Computed values

compound & space group & system & theory & remark & highest Γ-point phonon frequency [cm⁻¹] \\
\hline
ZnIn$_2$GeN$_4$ & I$\bar{4}$2m & - & SevenNet-l3i5 (machine-learned potential) & without LO-TO splitting & 648 \\
HgZn$_3$S$_2$Se$_2$ & Amm2 & - & PET-OMAD-S (machine-learned potential) & without LO-TO splitting & 295 \\
Tl2HgSiSe4 & I-42m & +1.2% shear strain between [110] and [001] & DFT-PBEsol & without LO-TO splitting & 385 \\
KGaS$_3$ & Cmc2$_1$ & - & DFT (r2SCAN) & without LO-TO splitting & 466 \\
HfFe$_5$ & F$\bar{4}$3m & under uniaxial strain of +2.4% in the [110] direction & PET-OMat-S (machine-learned potential) & without LO-TO splitting & 383 \\
ordered GaAs$_{0.8}$Sb$_{0.2}$ & I$\bar{4}$m2 & - & GFN1-xTB (tight binding) & without LO-TO splitting & 240 \\
ZrRhAg$_2$ & I4/mmm & - & SevenNet-l3i5 (machine-learned potential) & without LO-TO splitting & 181 \\
ZrGa$_2$Al & P4/mmm & - & hybrid DFT (HSE06) & without LO-TO splitting & 292 \\
AuRh & P$\bar{6}$m2 & cell parameters taken from IrRh & DFT-PBEsol & without LO-TO splitting & 279 \\
Ta$_2$Nb$_2$CN & P3m1 & under biaxial strain of +2% in the (0001) plane & DFT-PBEsol & without LO-TO splitting & 627 \\
WSnS$_2$Se$_2$ & P$\bar{3}$m1 & - & vdW-DF2 & without LO-TO splitting & 322 \\
ScAsSe & I4/mmm & - & DFT-PBEsol & without LO-TO splitting & 226 \\